First-principles data

r2SCAN+rVV10 run on Au2TlSn2 (I4/mmm) finished: magnetic moment = 0.00 μB/atom
r2SCAN+rVV10 run on BBO (R3c) finished: magnetic moment = 0.00 μB/atom
DFT (r2SCAN) run on AlCrO3 (R-3) finished: magnetic moment = 0.00 μB/atom
DFT (r2SCAN) run on Ti9B4C7 (R-3m) finished: magnetic moment = 0.00 μB/atom
DFT (r2SCAN) run on CaMg2MoO6 (R3) finished: magnetic moment = 0.00 μB/atom
DFT (r2SCAN) run on YRu2As2 (I4/mmm) finished: magnetic moment = 0.00 μB/atom
DFT (r2SCAN) run on NaAu5 (P6/mmm) finished: magnetic moment = 0.00 μB/atom
r2SCAN+rVV10 run on Nb2Se3 (P-62c) finished: magnetic moment = 0.00 μB/atom